With DFT (PBEsol), we obtain for the band of the Si-O stretch of OH bonded to Si (the lower in wavenumber of 2 such; one mode per cell) at the reacting site after the step O-SiH2I* + H2O → O-SiH2(OH)* + HI (earlier: SiH2I2 binds at O-H and loses I as HI) on α-cristobalite SiO2(101) surface with 4.9 single silanol groups per nm² (slab model with a cell area of 1.6 nm²) (remark: not checked against measurements; the product may have lower forms; rough, from few k-points) an IIR per cell (in-plane, x + y) of 34 km/mol.